Computed values

- tetragonal Ca2Ag3AlSn4 in P-4m2, neutral missing Ag atom (5-fold site), 30-atom supercell, elemental reference states: r2SCAN+rVV10 formation energy 0.28 eV
- tetragonal Cs2MgI4(1 0 0) surface in I4/mmm, thickness t = 11.6 Å: DFT-r2SCAN ionization energy 5.35 eV
- tetragonal MnFeHfSi2(1 0 0) surface in I-4m2, thickness t = 3.7 Å: DFT-HSE06 density of states within about 0.2 eV of the Fermi level 0.341 states/eV per atom, spin polarisation near the Fermi level -26.69 %, largest spin moment on one atom 3.538 μB
- La2FeAlO6 in R-3, neutral H interstitial, 40-atom cell: DD-RSH-CAM (remark: not the ground state) calculated gap between filled and empty levels 2.588 eV, net spin moment of the cell 19 μB, largest spin moment on one atom 4.366 μB
- Mo2ReSe6 in Cm, sheet, 1 layer: r2SCAN+D3(BJ) cleavage energy 0.47 J/m²
- hexagonal LiO(11-20) surface in P-6m2, thickness t = 4.7 Å: HSE12 ionization energy 5.12 eV
- FeRh4Si2 in R-3m, (0001) surface, 6.6 Å film: DFT-PBEsol magnetic moment 0.61 μB per atom
- monoclinic Bi2Se3O10 in C2/c, substitutional Co impurity at the Bi site, substituted fraction x = 1/4: DFT-r2SCAN net spin moment of the cell 4 μB, largest spin moment on one atom 2.951 μB
- hexagonal RuB(10-10) surface in P6_3/mmc, thickness t = 4.9 Å: DFT-HSE06 calculated band gap 0.00 eV
- cubic VMo3(1 1 0) surface in Fm-3m, thickness t = 6.5 Å: DFT-r2SCAN (remark: doubtful) density of states within about 0.2 eV of the Fermi level 1.113 states/eV per atom
- orthorhombic LaYTe2O2 in Aea2: DFT-r2SCAN density 6.403 g/cm³, mean distance to the nearest neighbour 2.492 Å, lattice constant a 6.228 Å, lattice constant b 6.248 Å, lattice constant c 13.73 Å, mean distance from La to its 4 nearest neighbours 2.441 Å
- Mg2Cd4ZnSe7 in R3m, neutral Cd vacancy (site 3 of 4), 42-atom cell: DFT-HSE06 (remark: doubtful: the moment doesn't fit the electron count, so bands are partly filled on this k-mesh) calculated widest gap near the Fermi level 1.382 eV, calculated gap between filled and empty levels 0.000 eV, net spin moment of the cell 1 μB, largest spin moment on one atom 0.450 μB
- Ta2CN in P-6m2: OFR2 density of states within about 0.4 eV of the Fermi level 0.510 states/eV per atom
- Pb2Sn2SeTe3 in P1, Cl substituting for Se, 1 in 4: DFT-r2SCAN (remark: doubtful: it includes the strain energy of another functional's geometry) substitution energy -0.09 eV
- cubic InSnBi(1 1 0) surface in F-43m, thickness t = 5.2 Å: PET-OMat-S (machine-learned potential) surface energy 0.22 J/m²
- rhombohedral GaAl6P7 in R3, substitutional Ti impurity at the Al site (site 2 of 2), substituted fraction x = 1/12: TASK net spin moment of the cell 1 μB, largest spin moment on one atom 0.946 μB
- tetragonal Al in I4/mmm, substitutional vanadium, substituted fraction x = 1/36: AM05 density of states within about 0.4 eV of the Fermi level 0.429 states/eV per atom
- D019 Fe3Ga in P63/mmc, Ni substituting for Ga, 1 in 6: PBEsol+DMFT largest lasting moment of a d shell in the paramagnet 1.421 μB, largest instantaneous moment of a d shell 2.159 μB
- TiNb3C3 in R3m, (11-20) surface, 4.6 Å film: HSEsol (remark: doubtful: it includes the strain energy of another functional's geometry) surface energy 3.45 J/m²
- orthorhombic LiSc2NbN4 in Fmm2: DFT-HSE06 lattice constant a 6.196 Å, lattice constant b 9.024 Å, lattice constant c 6.204 Å, density 4.707 g/cm³, mean distance to the nearest neighbour 2.066 Å, mean distance from Li to its 6 nearest neighbours 2.283 Å
- monoclinic LaGaTeSe in Pm: DFT-r2SCAN lattice constant a 6.143 Å, lattice constant b 4.420 Å, lattice constant c 8.105 Å, density 6.265 g/cm³, mean distance to the nearest neighbour 2.831 Å, β of the conventional cell 90.45 °
- Mg11YCu in C2/m, neutral Cu-on-Mg antisite (next to 1 Cu, 12 Mg and 1 Y), 52-atom cell: r2SCAN+SOC density of states within about 0.4 eV of the Fermi level 0.466 states/eV per atom
- tetragonal RbNa2ReO4 in I-4: DFT-PBEsol density 4.760 g/cm³, mean distance to the nearest neighbour 2.080 Å, lattice constant a 5.744 Å, mean distance from Na to its 4 nearest neighbours 2.372 Å
- hexagonal NbTe2 in P-6m2, sheet, 1 ML: v2-sregTM work function 5.17 eV
- triclinic CuAg3N4C4O4 in P-1: rev-vdW-DF2 median energy of the optical transitions 4.966 eV
- Mg3Y3IrAgCu in P3, neutral Mg-on-Y antisite, 27-atom cell, from the pure elements: DFT-HSE06 (remark: doubtful: it includes the strain energy of another functional's geometry) formation energy 0.80 eV
- orthorhombic ZnTe in Pmmn: DFT-PBEsol lattice constant a 4.288 Å, lattice constant b 13.20 Å, lattice constant c 6.463 Å
- tetragonal CoCu3Al5 in I-4m2: PET-OMat-S (machine-learned potential) elastic constant C44 13.98 GPa, Poisson's ratio (Hill average) 0.399, longitudinal speed of sound in a polycrystal 5.235 km/s, transverse speed of sound in a polycrystal 2.143 km/s, elastic Debye temperature 290.0 K
- tetragonal HfTiMoPd(1 1 0) surface in P4mm, thickness t = 6.8 Å: DFT-r2SCAN surface energy 2.19 J/m²
- CrRh3 in Pm-3m, Pt substituting for Rh, 4.17% Pt: OFR2 density of states within about 0.4 eV of the Fermi level 1.059 states/eV per atom, spin polarisation near the Fermi level 26.90 %, net spin moment of the cell 12.19 μB, largest spin moment on one atom 2.346 μB
- tetragonal Mg7Au2In in I4/mmm, neutral Mg on the Au site, 50 atoms/cell: BLYP density of states within about 0.4 eV of the Fermi level 0.380 states/eV per atom
- Zr3Mn3Ge2Si, (10-10) film, ~11 Å thick, indexed on the ordered crystal's axes, outermost Ge replaced by Ga: vdW-DF2 magnetic moment 0.69 μB per atom